Calculated properties

compound, system, method, remark, shortest bond from adsorbate Ga to surface Ni [angstrom]
"GaEt3 adsorbed on bare NiSi(010), in the setting Pnma, whose b is the shortest axis", "adsorbed without dissociation, 0.89/nm²", rev-vdW-DF2, "may include a relaxation of the slab itself; partly dissociated, with a bond stretched by over 18%; the thin slab distorts; the surface is metastable, as it has a lower form; at best metastable, as a reacted form is lower in r2SCAN+rVV10", 2.49